Calculated properties

Formula, Case, Functional, Remark, Result
amorphous In-Ga-Zn oxide (In:Ga:Zn = 1:3:2), "O atom (bonded to 2 Ga and 1 Zn at 1.87 to 1.98 Å), defect-free, quenched sample 3", HSE06 on r²SCAN geometries, such values missed their lab check; a learned potential made the glass, electric quadrupole coupling constant C_Q of the O-17 nucleus 6.35 MHz
Ru(C2H5)Cp(CO)2 adsorbed on Ru(10-15) precovered with 8.9 NH per nm², 1.69 nm² surface supercell, rev-vdW-DF2, this method missed its lab check on clean surfaces, adsorption energy ΔE_ads (exothermic negative) -1.63 eV
methylated amorphous SiO2 with 2.8 Si-CH3/nm² and 1.4 OH/nm² (model of SiOCH), "reaction O-H* + Si2Cl6 → O-Si(SiCl3)Cl2* + HCl, lateral cell area 1.45 nm², under 10 Pa of gas", transition-state theory on HSE06-D3(BJ)//r²SCAN+rVV10, r2SCAN+rVV10 missed its lab check on sticking probabilities; one patch of a glass that a learned potential made; the slab may have a lower form, "log10 of net reaction events per site per second at 150 °C, disregarding competing reactions -4.5; log10 of net reaction events per site per second at 250 °C, disregarding competing reactions -4.0; log10 of net reaction events per site per second at 350 °C, disregarding competing reactions -3.7; log10 of net reaction events per site per second at 450 °C, disregarding competing reactions -3.4"
Ga vacancy near the interface of Al2O3 on GaN(0001), "0.8 Å inside GaN from its Ga-polar (0001) interface with Al2O3 (interface 1), bonded to 3 N and 1 O", HSE, one site in one model; the defect moves or rebonds away from this site; this method missed its lab check, "isotropic hyperfine coupling constant A_iso of the 14N nucleus with the most spin density, charge state +4 35.8 MHz"